Simulation summary

At the rSCAN level, CuAu-ordered InGaSb2 (P-4m2) shows a lowest zone-centre optic mode frequency (negative when imaginary) of 51.82 cm⁻¹.

At the PET-OMat-S (machine-learned potential) level, Ru₆GeAs (R3̄m, No. 166) shows a lowest zone-centre optic mode frequency (negative when imaginary) of 43.17 cm⁻¹.